Q: What does r2SCAN give for Ca8Pd3Au in #89?
A: The formation energy per atom is -0.53 eV per atom.

Task: estimate the HSE06 result for Ca2Ni3P4 in #115 (remark: doubtful: it includes the strain energy of another functional's geometry).
Answer: formation energy per atom -0.85 eV per atom

Q: What does LDA give for NaTlSe2 in #187?
A: The formation energy per atom is -0.51 eV per atom.

Q: What does HSE06 give for BaIr2BP in #107?
A: The formation energy per atom is -0.83 eV per atom.

Q: What does RPA@r2SCAN give for As2TlO4F in #12 (remark: doubtful: it includes the strain energy of another functional's geometry)?
A: The formation energy per atom is -1.06 eV per atom.

Q: What does r2SCAN+rVV10 give for Ti3Te in #223 (remark: doubtful: it includes the strain energy of another functional's geometry)?
A: The formation energy per atom is -0.40 eV per atom.

Task: estimate the r2SCAN+SOC result for Ti4CuAl3 in #156.
Answer: formation energy per atom -0.10 eV per atom

Task: estimate the HSE06 result for YNiGa2 in #166.
Answer: formation energy per atom -0.64 eV per atom

Q: What does revTPSS give for Ba6S5 in #12 (remark: doubtful: it includes the strain energy of another functional's geometry)?
A: The formation energy per atom is -1.98 eV per atom.

Task: estimate the r2SCAN result for CsKCd2OSe2 in #8.
Answer: formation energy per atom -1.18 eV per atom

Q: What does HSE06 give for Zr2AgIn in #123?
A: The formation energy per atom is -0.19 eV per atom.

Task: estimate the LDA result for Au2HgSnSSe3 in #8 (remark: doubtful: it includes the strain energy of another functional's geometry).
Answer: formation energy per atom -0.11 eV per atom

Task: estimate the BEEF-vdW result for ordered Mg0.4Zn0.6S0.4Se0.6 in #160.
Answer: formation energy per atom -1.01 eV per atom

Task: estimate the PET-OMat-S+D3(BJ) (machine-learned potential) result for Be2Al2Si2P5N in #1.
Answer: formation energy per atom -0.45 eV per atom

Task: estimate the mBEEF result for ordered In0.8Al0.2P in #44 (remark: doubtful: the cell isn't fully relaxed).
Answer: formation energy per atom -0.39 eV per atom

Task: estimate the r2SCAN result for Zr6Ga2P in #189.
Answer: formation energy per atom -0.79 eV per atom